Ge3 Ni2 Y1 (I4/mmm)
functional: r²SCAN
B_0: 122 GPa

Al3 Y2 Zn1 (R-3m)
functional: r²SCAN
B_0: 82 GPa

PbTi2O6 (C2/m)
functional: r2SCAN+rVV10
B_0: 163 GPa

HgZnSn2Sb4 (I-4)
functional: r2SCAN+rVV10
B_0: 48 GPa

La1 Li1 Sb1 (P-6m2)
functional: r2SCAN+rVV10
B_0: 54 GPa

As16 In8 Mg4 Ni1 Sn3 (I-4m2)
functional: r2SCAN+rVV10
B_0: 58 GPa

σ-Nb2Pt
functional: r²SCAN
B_0: 226 GPa

Al2 Ca4 N1 (I4_1/amd)
functional: r²SCAN
B_0: 49 GPa

Ti2Ge3Si (Pmma)
functional: PBEsol
B_0: 124 GPa

Ag1 Cs1 P1 Se3 (P2_1/c)
functional: r2SCAN+rVV10
B_0: 19 GPa

LiCo2Ni5 (P4/mmm)
functional: r²SCAN
B_0: 176 GPa

C1 Cr2 (Pnnm), without spin polarization
functional: r²SCAN
B_0: 298 GPa